At the DFT-PBEsol level, Pt3Te8 (space group R-3, #148) shows a logarithmically averaged phonon energy ħω_log including SOC of 10.4 meV, a London penetration depth λL in the clean limit, including SOC of 69 nm, a ξ_clean (incl. spin-orbit coupling) of 161 nm, a relative width of the superconducting gap distribution on the Fermi surface (SOC included) of 46 % and a λ⟨ω²⟩ with SOC of 93 meV².